r²SCAN predicts that orthorhombic S3Y2 (space group Pnma) has a theoretical band gap of 0.99 eV. Experiment gives S3Y2 (monoclinic, P21/m) a band gap of 2.58 eV.